1. VMoCo3Ni [C2, monoclinic]: GGA-PBE mean Ni–neighbor distance (12 nearest neighbors) 2.554 Å, mean Co–neighbor distance (12 nearest neighbors) 2.551 Å
2. Pt2Ni3 [C2/m, monoclinic]: GGA-PBEsol mean Ni–neighbor distance (12 nearest neighbors) 2.594 Å